First-principles data

r2SCAN with HSE06 band edges gives chromium at an interstitial site (Crᵢ) in cubic cadmium sulfide (F4̄3m, #216) (in the growth environment that most promotes this defect) (remark: further charges may be stable) an E_form at the VBM (q = +4) of -0.80 eV, an E_form at the VBM (q = +3) of -1.36 eV, an E_form at the VBM (q = +2) of -1.11 eV and an E_form at the VBM (q = +1) of -0.06 eV.
r2SCAN with HSE06 band edges predicts that a fluorine-on-oxygen substitution (F(O)) in Sr₄Ta₂O₉ (P6₃/m, #176) (most favourable growth environment for this defect, position 12i, (x, y, z) = (0.08, 0.35, 0.6)) has an E_form at the VBM (q = +1) of -3.12 eV, an E_form at the VBM (q = 0) of 1.59 eV and an E_form at the VBM (q = -1) of 6.56 eV.
RPA+ on HSE06's orbitals predicts that diffusion of the F(O)-V(O) complex in zinc oxide (ZnO) (wurtzite, q=+3) (remark: The guest and the vacancy have formal charges of one sign, so they may repel, and be kept together only by the definition; The lowest form's or the saddle's largest moves, in the smaller cell and then in HSE06, add up to over 0.8 Å, so HSE06's value is less sure; this method missed its lab check) has a migration barrier in the (0 0 1) plane of 1.40 eV.
r2SCAN with HSE06 band edges predicts that Al vacancy in AgCuAl2O4 (P-6m2) (remark: further charges may be stable) has an unpaired electron count at charge -1 of 2, an unpaired electron count at charge -2 of 1 and an unpaired electron count at charge -3 of 0.00.
r2SCAN+rVV10 gives HfSe3 (P21/m) an electron affinity of the monolayer of 4.86 eV, a vertical distance between the top and bottom atoms of a layer of 6.16 angstrom, an interlayer d-spacing of the bulk of 9.38 angstrom and a distance of closest approach between atoms of different layers of 3.88 angstrom.
r2SCAN+rVV10 predicts that Nb₂RhS₆ (C2/m, #12) has an interlayer d-spacing of the bulk of 5.92 angstrom and a distance of closest approach between atoms of different layers of 3.35 angstrom.
r2SCAN+rVV10 predicts that the (010) face of Cu₂CdGeTe₂Se₂ (Fmm2, #42) (terminated by Te over 2 Cu) has a WF of 5.37 eV.
r2SCAN predicts that the (001) face of YIrSi (Pnma, #62) (terminated by Y over Si) has an average surface stress (f_xx + f_yy)/2 (positive in tension) of 2.4 N/m.